Computed values

Task: estimate the DD-r2SCANH with spin-orbit coupling result for Rb2AgTaS4 [Fddd].
Answer: calculated band gap 4.45 eV

Q: What does r²SCAN give for KTlO2 [R-3m]?
A: The magnetic moment is 0.00 μB/atom.

Task: estimate the r2SCAN+rVV10, averaged at 300 K result for α-sodium antimony disulfide.
Answer: mean hole mass 0.35 mₑ

Q: What does r2SCAN, with polar phonons by Feynman's polaron give for scheelite-type lead molybdate?
A: The mass of the holes' large polaron is 4.089 mₑ.

Task: estimate the G0W0 from r2SCAN result for Zn3BeTe4 [P-43m] (start: r²SCAN).
Answer: least direct gap by G0W0 from r2SCAN 3.15 eV and excess of the least direct gap over the band gap by G0W0 from r2SCAN 0.00 eV

Task: estimate the HSE06 result for Ba2BiCl [R-3m].
Answer: calculated band gap 1.25 eV

Q: What does r²SCAN give for K4BeBi2 [R-3m]?
A: The electronic permittivity by r2SCAN is 4.93.

Task: estimate the anisotropic Eliashberg theory in PBEsol result for ZrBeB [P-6m2].
Answer: superconducting temperature by anisotropic Eliashberg theory 0.5 K